Calculated properties

[transition-state theory on rev-vdW-DF2//r2SCAN+rVV10] clean Ru(0001), reaction Ta(NtBu)(NMe2)3 → Ta(NtBu)(NMe2)2* + NMe2* (Ta(NtBu)(NMe2)3 = (tert-butylimido)tris(dimethylamido)tantalum) at a full inhibitor layer of (dimethylamino)trimethylsilane (bound by SiMe3(NMe2) → SiC5H14N* + ½ H2; 1.9 per nm²), less one molecule per cell,, 10 Pa gas pressure, 1.57 nm² cell (remark: not checked against measurements; an unconfirmed saddle; with estimated vibrations): activation energy of the reaction from the adsorbed state, from the local Arrhenius slope at 250 °C = 0.25 eV, log10 k_fwd (k_fwd in s⁻¹, adsorbed reactant) at 250 °C = 10.7, log10(k_rev/s⁻¹) at 250 °C = 11.6, log10 of the one-way (forward) rate per site in s⁻¹ at 250 °C, with no reverse reaction = 4.1
[transition-state theory on HSE06-D3(BJ)//r2SCAN+rVV10] a-SiO2 with an OH site density of 4.1 sites/nm², reaction OctPO3H2 → C8H18O3P* + H* (by O-H scission, opening one of the surface's Si-O bonds; OctPO3H2 = octylphosphonic acid), 10 Pa gas pressure, 2.90 nm² cell (remark: r2SCAN+rVV10 missed its lab check on sticking probabilities; a lower path may exist; one patch of a glass that a learned potential made; the slab has a lower form): activation energy of the reaction from the adsorbed state, from the local Arrhenius slope at 250 °C = 0.66 eV, log10 k_fwd (k_fwd in s⁻¹, adsorbed reactant) at 250 °C = 5.7, log10(k_rev/s⁻¹) at 250 °C = 5.1, log10 of the one-way (forward) rate per site in s⁻¹ at 250 °C, with no reverse reaction = 4.2
[transition-state theory on r2SCAN+rVV10] Si(100)-(2×1), with one H on each dimer atom, reaction Ru(tmm)(CO)3 → Ru(tmm)(CO)2* + CO (Ru(tmm)(CO)3 = tricarbonyl(trimethylenemethane)ruthenium) at a full inhibitor layer of butylphosphonic acid (bound by BuPO3H2 + H* → PC4H10O3* + H2; 5.1 per nm²), 1.18 nm² cell, gas at 10 Pa (remark: not checked against measurements; a surface atom is drawn up, over an unknown barrier; from a constrained structure, not a true saddle; its electronic state is in doubt; other bonds change too; with estimated vibrations): activation energy of the reaction from the adsorbed state, from the local Arrhenius slope at 250 °C = 5.78 eV, log10 of the attempt frequency for reaction from the adsorbed state in s⁻¹ at 250 °C = 14.4, log10 k_fwd (k_fwd in s⁻¹, adsorbed reactant) at 250 °C = -41.3, log10 of the reactive sticking coefficient at 250 °C = -54.5
[transition-state theory on ωB97M-V//r2SCAN+rVV10] a-Si3N4 with 4.3 NH2/nm² and 4.3 NH/nm², reaction N-H* + Si2H6 → N-SiH3* + SiH4, 10 Pa gas pressure, 1.16 nm² cell (remark: r2SCAN+rVV10 missed its lab check on sticking probabilities; a lower path may exist; its edge-sharing tetrahedra may be unusually reactive; one patch of a glass that a learned potential made; the slab has a lower form; with estimated vibrations): activation energy of the reaction from the adsorbed state, from the local Arrhenius slope at 250 °C = 1.40 eV, log10 k_fwd (k_fwd in s⁻¹, adsorbed reactant) at 250 °C = -0.8, log10(k_rev/s⁻¹) at 250 °C = -6.4, log10 of the reactive sticking coefficient at 250 °C = -12.2
[transition-state theory on ωB97M-V//r2SCAN+rVV10] a-Al2O3 with an OH site density of 7.2 sites/nm², reaction AsH3 → AsH2* + H* (with the H going to the surface's O), 10 Pa gas pressure, 1.11 nm² cell (remark: r2SCAN+rVV10 missed its lab check on sticking probabilities; a lower path may exist; one patch of a glass that a learned potential made; the slab has a lower form): activation energy of the reaction from the adsorbed state, from the local Arrhenius slope at 250 °C = 1.40 eV, log10 k_fwd (k_fwd in s⁻¹, adsorbed reactant) at 250 °C = -1.0, log10(k_rev/s⁻¹) at 250 °C = 3.2, log10 of the one-way (forward) rate per site in s⁻¹ at 250 °C, with no reverse reaction = -8.8
[transition-state theory on r2SCAN+rVV10] clean Cu(111), reaction HfI4 → HfI3* + I* at a full inhibitor layer of pyridine (bound by pyridine → C5H4N* + ½ H2; 4.7 per nm²), 10 Pa gas pressure, 1.48 nm² cell (remark: not checked against measurements; the inhibitors move aside, over an unknown barrier; with estimated vibrations): activation energy of the reaction from the adsorbed state, from the local Arrhenius slope at 250 °C = 0.87 eV, log10 of the attempt frequency for reaction from the adsorbed state in s⁻¹ at 250 °C = 12.7, log10 k_fwd (k_fwd in s⁻¹, adsorbed reactant) at 250 °C = 4.3, log10(k_rev/s⁻¹) at 250 °C = 10.1, log10 of the one-way (forward) rate per site in s⁻¹ at 250 °C, with no reverse reaction = -4.7
[transition-state theory on optB88-vdW//r2SCAN+rVV10] bare W(110), reaction Mo(C6H6)2 → C12H11Mo* + H* (by C-H scission) at a full inhibitor layer of acetylacetone (enol) (bound by Hacac → C5H7O2* + ½ H2; 2.7 per nm²), less one molecule per cell,, 1.48 nm² cell, gas at 10 Pa (remark: not checked against measurements; a spectator ligand has slipped on or left its metal; other bonds change too; with estimated vibrations): activation energy of the reaction from the adsorbed state, from the local Arrhenius slope at 250 °C = 0.13 eV, log10 k_fwd (k_fwd in s⁻¹, adsorbed reactant) at 250 °C = 11.8, log10(k_rev/s⁻¹) at 250 °C = 5.8
[transition-state theory on optB88-vdW//r2SCAN+rVV10] clean TiN(100), reaction Mo(cht)(CO)3 → Mo(cht)(CO)2* + CO* (Mo(cht)(CO)3 = tricarbonyl(cycloheptatriene)molybdenum), 10 Pa gas pressure, 1.16 nm² cell (remark: r2SCAN+rVV10 missed its lab check on sticking probabilities; the adsorbed molecule has a nearly broken bond): activation energy of the reaction from the adsorbed state, from the local Arrhenius slope at 250 °C = 1.23 eV, log10 k_fwd (k_fwd in s⁻¹, adsorbed reactant) at 250 °C = 0.4, log10 of the one-way (forward) rate per site in s⁻¹ at 250 °C, with no reverse reaction = 0.4
[transition-state theory on optB88-vdW//r2SCAN+rVV10] clean Mo(110), reaction Mo(NMe2)4 → C8H23MoN4* + H* (by C-H scission; Mo(NMe2)4 = tetrakis(dimethylamido)molybdenum) at a full inhibitor layer of (dimethylamino)trimethylsilane (bound by SiMe3(NMe2) → SiC5H14N* + ½ H2; 2.0 per nm²), 10 Pa gas pressure, 1.54 nm² cell (remark: not checked against measurements; with estimated vibrations): activation energy of the reaction from the adsorbed state, from the local Arrhenius slope at 250 °C = 1.31 eV, log10 k_fwd (k_fwd in s⁻¹, adsorbed reactant) at 250 °C = -3.2, log10(k_rev/s⁻¹) at 250 °C = 8.2, log10 of the reactive sticking coefficient at 250 °C = -15.1
[transition-state theory on optB88-vdW//r2SCAN+rVV10] a-HfO2 with an OH site density of 6.7 sites/nm², reaction O-H* + MoO2Cl2 → O-MoO2Cl* + HCl at a full inhibitor layer of butylphosphonic acid (bound by BuPO3H2 + OH* → PC4H10O3* + H2O; 3.3 per nm²), less one molecule per cell,, 10 Pa gas pressure, 1.19 nm² cell (remark: not checked against measurements; one patch of a glass that a learned potential made; with estimated vibrations): activation energy of the reaction from the adsorbed state, from the local Arrhenius slope at 400 °C = 0.80 eV, log10 k_fwd (k_fwd in s⁻¹, adsorbed reactant) at 400 °C = 7.2, log10(k_rev/s⁻¹) at 400 °C = 10.7, log10 of the reactive sticking coefficient at 400 °C = -3.4
[transition-state theory on HSE06-D3(BJ)//r2SCAN+rVV10] hydroxylated m-ZrO2(-111), bridging OH coverage 4.5 nm⁻², reaction O-H* + MoCl5 → O-MoCl4* + HCl at a full inhibitor layer of (dimethylamino)trimethylsilane (bound by SiMe3(NMe2) + H* → SiC3H9* + C2H7N; 3.0 per nm²), less one molecule per cell,, 10 Pa gas pressure, 1.33 nm² cell (remark: not checked against measurements; from a constrained structure, not a true saddle; with estimated vibrations): activation energy of the reaction from the adsorbed state, from the local Arrhenius slope at 400 °C = 0.40 eV, log10 k_fwd (k_fwd in s⁻¹, adsorbed reactant) at 400 °C = 10.6, log10(k_rev/s⁻¹) at 400 °C = 9.4, log10 of the reactive sticking coefficient at 400 °C = 0.0